Calculated properties

| Crystal | Symmetry | Case | Theory | Remark | Result | experiment |
|---|---|---|---|---|---|---|
| rhombohedral TiCr3O6 | R3 | - | PET-OMat-S (machine-learned potential) | - | elastic constant C44 98.25 GPa; Poisson's ratio (Hill average) 0.256; longitudinal speed of sound in a polycrystal 7.543 km/s; transverse speed of sound in a polycrystal 4.322 km/s; elastic Debye temperature 652.0 K | - |
| tetragonal Sc2Pd2Pb | P4/mbm | - | PET-OMat-S (machine-learned potential) | - | elastic constant C44 36.90 GPa; Poisson's ratio (Hill average) 0.325; longitudinal speed of sound in a polycrystal 4.081 km/s; transverse speed of sound in a polycrystal 2.078 km/s; elastic Debye temperature 255.6 K | - |
| hexagonal Ba2Ag2CSe | P-6m2 | - | PET-MAD-S 1.6 (machine-learned potential) | - | elastic constant C44 17.11 GPa | - |
| hexagonal LaAuIn | P-62m | - | MACE-MPA-0 (machine-learned potential) | - | elastic constant C44 39.94 GPa; Poisson's ratio (Hill average) 0.311; longitudinal speed of sound in a polycrystal 3.270 km/s; transverse speed of sound in a polycrystal 1.711 km/s; elastic Debye temperature 192.3 K | - |
| trigonal Zn8S4Se3Te | P3m1 | - | MACE-MPA-0 (machine-learned potential) | - | elastic constant C44 21.62 GPa; Poisson's ratio (Hill average) 0.307; longitudinal speed of sound in a polycrystal 4.468 km/s; transverse speed of sound in a polycrystal 2.357 km/s; elastic Debye temperature 277.4 K | - |
| tetragonal Mn3Ni3Sn2 | P4mm | - | PET-OMat-S (machine-learned potential) | - | elastic constant C44 82.88 GPa | - |
| RhNiAl2 | P4/mmm | - | MACE-MPA-0 (machine-learned potential) | - | elastic constant C44 107.9 GPa; Poisson's ratio (Hill average) 0.295; longitudinal speed of sound in a polycrystal 6.526 km/s; transverse speed of sound in a polycrystal 3.521 km/s; elastic Debye temperature 500.2 K | - |
| MgZn4Se3Te2 | R3m | - | SevenNet-l3i5 (machine-learned potential) | - | elastic constant C44 17.07 GPa | - |
| rhombohedral PtAgCu2 | R-3m | - | EAM (force field) | - | elastic constant C44 34.94 GPa; Poisson's ratio (Hill average) 0.361; longitudinal speed of sound in a polycrystal 3.872 km/s; transverse speed of sound in a polycrystal 1.806 km/s; elastic Debye temperature 252.3 K | - |
| rhombohedral manganese sulfide (MnS) | R-3m | - | r2SCAN meta-GGA | - | elastic constant C44 45.99 GPa; largest spin moment on one atom 4.344 μB; Poisson's ratio (Hill average) 0.261; longitudinal speed of sound in a polycrystal 5.891 km/s; transverse speed of sound in a polycrystal 3.349 km/s; elastic Debye temperature 429.1 K | MnS (NaCl type, Fm-3m): Debye temperature 299 K (298 K, diffraction, X-ray Debye-Waller factors); MnS (α, Fm-3m): ordered moment 5 μB (for Mn, low temperature, neutron diffraction) |
| trigonal Ba3CdV2O9 | P-3m1 | - | SevenNet-0 (machine-learned potential) | - | elastic constant C44 42.50 GPa; Poisson's ratio (Hill average) 0.324; longitudinal speed of sound in a polycrystal 5.363 km/s; transverse speed of sound in a polycrystal 2.738 km/s; elastic Debye temperature 379.0 K | - |
| trigonal Ti3Mo2Cu5 | P3m1 | - | EAM (force field) | - | elastic constant C44 34.37 GPa; Poisson's ratio (Hill average) 0.369; longitudinal speed of sound in a polycrystal 4.539 km/s; transverse speed of sound in a polycrystal 2.071 km/s; elastic Debye temperature 281.0 K | - |
| rhombohedral ScZnAlO4 | R3m | - | MACE-MPA-0 (machine-learned potential) | - | elastic constant C44 50.36 GPa | - |
| AgPb | Pm-3m | - | DFT (PBEsol) | - | elastic constant C44 15.32 GPa; Poisson's ratio (Hill average) 0.441 | - |
| trigonal Y3Sc2GaN6 | P3m1 | - | PET-OMAD-S (machine-learned potential) | - | elastic constant C44 91.89 GPa | - |
| trigonal Cd4BeZnSe2Te4 | P3m1 | - | PET-OMAD-S (machine-learned potential) | - | elastic constant C44 14.58 GPa | - |
| rhombohedral K4PBr | R-3m | on the lattice of K4PCl | PET-OMAD-S (machine-learned potential) | - | elastic constant C44 7.10 GPa | - |
| MgGeN2 | R-3m | on the lattice of MgSnN2 | PET-OMat-S+D3(BJ) (machine-learned potential) | - | elastic constant C44 69.41 GPa; Poisson's ratio (Hill average) 0.198; longitudinal speed of sound in a polycrystal 5.781 km/s; transverse speed of sound in a polycrystal 3.547 km/s; elastic Debye temperature 521.0 K | - |
| tetragonal potassium tetrafluorogallate (KGaF4) | I-4m2 | - | PET-MAD-S 1.6+D3(BJ) (machine-learned potential) | - | elastic constant C44 17.95 GPa | - |
| tetragonal Sr2ScNbO6 | P4/mmm | - | PET-OMAD-S (machine-learned potential) | - | elastic constant C44 60.64 GPa | - |
| rhombohedral B4AlNSb4 | R3m | - | SevenNet-0 (machine-learned potential) | - | elastic constant C44 29.11 GPa; Poisson's ratio (Hill average) 0.334; longitudinal speed of sound in a polycrystal 4.795 km/s; transverse speed of sound in a polycrystal 2.395 km/s; elastic Debye temperature 311.5 K | - |
| tetragonal RbTi2PCl6 | P4/mmm | - | PET-OMat-S (machine-learned potential) | - | elastic constant C44 15.34 GPa | - |
| rhombohedral Ti2Si3C5 | R3m | - | MACE-MPA-0 (machine-learned potential) | - | elastic constant C44 53.86 GPa; Poisson's ratio (Hill average) 0.312; longitudinal speed of sound in a polycrystal 9.246 km/s; transverse speed of sound in a polycrystal 4.834 km/s; elastic Debye temperature 710.0 K | - |
| rhombohedral KRbCo2O3 | R-3m | - | CHGNet 0.3.0 (machine-learned potential) | not the ground state | elastic constant C44 1.94 GPa; Poisson's ratio (Hill average) 0.334 | - |